Simulation summary

Compound; Symmetry; Case; Theory; Remark; Result
Ga2B3P5; Imm2; +2.4% uniaxial strain along [001]; PET-OMAD-S+D3(BJ) (machine-learned potential); -; "strain energy 4.982 meV per atom; uniaxial stress σ (positive in tension) 4.680 GPa"
wurtzite ZnSe; P63mc; +1.2% biaxial strain in the (10-10) plane; Stillinger-Weber (force field); -; "strain energy 2.159 meV per atom; average in-plane normal stress (+ tensile, − compressive) 1.288 GPa"
ordered Si0.375Ge0.625; Pmm2; +0.75% biaxial strain in the (100) plane; Tersoff (force field); -; "strain energy 1.410 meV per atom; average in-plane normal stress (+ tensile, − compressive) 1.375 GPa"
TaCd3; Pm-3m; +1% biaxial strain in the (001) plane; PET-OMat-S (machine-learned potential); -; "strain energy 1.502 meV per atom; average in-plane normal stress (+ tensile, − compressive) 1.143 GPa"
TiWN; P31m; +1.2% biaxial strain in the (0001) plane; PET-MAD-S 1.6 (machine-learned potential); -; "strain energy 3.608 meV per atom; average in-plane normal stress (+ tensile, − compressive) 4.132 GPa"
Pd3Nb2Se8; Pbam; -3.6% biaxial strain in the (010) plane, other dimensions held; PBE; -; "strain energy 14.61 meV per atom; average in-plane normal stress (+ tensile, − compressive) -2.906 GPa"
W2MoO9; Cmmm; +1.6% biaxial strain in the (001) plane, other dimensions held; PET-OMAD-S (machine-learned potential); -; "strain energy 10.35 meV per atom; average in-plane normal stress (+ tensile, − compressive) 6.708 GPa"
ordered InP0.5As0.5; P-4m2; +4.5% shear strain between [110] and [001]; GFN1-xTB (tight binding); -; "strain energy 4.052 meV per atom; τ_shear 1.083 GPa"
PbSi2C3; Imm2; +2.4% uniaxial strain along [010]; PET-MAD-S 1.6+D3(BJ) (machine-learned potential); -; "strain energy 7.455 meV per atom; uniaxial stress σ (positive in tension) 7.865 GPa"
Mg4Ag3Au; Im-3m; -2.25% biaxial strain in the (001) plane, other dimensions held; r²SCAN; doubtful: the k-mesh, or the interpolation on it, may be too coarse; strain energy 10.54 meV per atom
cubic BaZrO3; Pm-3m; +2% biaxial strain in the (111) plane, other dimensions held; rigid-ion Morse (force field); -; "strain energy 14.48 meV per atom; average in-plane normal stress (+ tensile, − compressive) 7.474 GPa"
ordered Sn0.5Si0.5O2; Cmmm; +1.5% biaxial strain in the (001) plane, other dimensions held; SevenNet-0+D3(BJ) (machine-learned potential); -; "strain energy 7.286 meV per atom; average in-plane normal stress (+ tensile, − compressive) 7.433 GPa"
15R-ZnS; R3m; +1.12% shear strain between [1-100] and [0001]; Stillinger-Weber (force field); -; "strain energy 0.159 meV per atom; τ_shear 0.234 GPa"
RuCoNi2Ge4; Pm; +3% biaxial strain in the (001) plane, other dimensions held; MACE-MPA-0 (machine-learned potential); -; "strain energy 22.34 meV per atom; average in-plane normal stress (+ tensile, − compressive) 7.808 GPa"
clausthalite (PbSe); -; +2% biaxial strain in the (001) plane; PBEsol; -; "strain energy 9.867 meV per atom; average in-plane normal stress (+ tensile, − compressive) 2.580 GPa"
AuAg12In3; Pmmm; -0.8% uniaxial strain along [010]; PET-OMAD-S (machine-learned potential); -; "strain energy 0.300 meV per atom; uniaxial stress σ (positive in tension) -0.693 GPa"
CdSnSiGeO7; P1; -1% biaxial strain in the (001) plane; SevenNet-0+D3(BJ) (machine-learned potential); -; "strain energy 1.576 meV per atom; average in-plane normal stress (+ tensile, − compressive) -2.000 GPa"
ZrSe3; P21/m; +2% uniaxial strain along [010]; r²SCAN+D3(BJ); -; "strain energy 3.538 meV per atom; uniaxial stress σ (positive in tension) 2.372 GPa"
B1 NaBr; -; +1.5% biaxial strain in the (001) plane; PW91; -; "strain energy 1.027 meV per atom; average in-plane normal stress (+ tensile, − compressive) 0.615 GPa"
HfO2; P42/nmc; +3% biaxial strain in the (001) plane; rSCAN; -; "strain energy 36.07 meV per atom; average in-plane normal stress (+ tensile, − compressive) 17.30 GPa"
CuAu-ordered GaInP2; P-4m2; +2.4% biaxial strain in the (001) plane; PET-OMat-S (machine-learned potential); -; "strain energy 8.127 meV per atom; average in-plane normal stress (+ tensile, − compressive) 2.239 GPa"
NbTa5IrPt; Pmm2; +2% biaxial strain in the (100) plane, other dimensions held; PET-MAD-S 1.6 (machine-learned potential); -; "strain energy 17.40 meV per atom; average in-plane normal stress (+ tensile, − compressive) 7.880 GPa"
cubic LaAlO3; -; +0.8% biaxial strain in the (001) plane; LDA; -; "strain energy 1.673 meV per atom; average in-plane normal stress (+ tensile, − compressive) 3.297 GPa"
Ga3AlN4; Amm2; +2% uniaxial strain along [010], other dimensions held; GFN1-xTB (tight binding); -; "strain energy 2.781 meV per atom; uniaxial stress σ (positive in tension) 3.377 GPa"